DFT results

orthorhombic FeMnTa [Imma, No. 74] by r2SCAN => convex hull distance ΔE_hull 30 meV per atom
orthorhombic AuPtSc₂ [Amm2, No. 38] by r2SCAN => principal component of the electric field gradient at the platinum site 12.8 ×10²¹ V/m², asymmetry parameter of the electric field gradient at Pt 0.93, principal component of the electric field gradient at the gold site 20.7 ×10²¹ V/m², asymmetry parameter of the electric field gradient at Au 0.77, magnitude of C_Q(Au) 273 MHz, Au NQR frequency ν_NQR (highest line) 150 MHz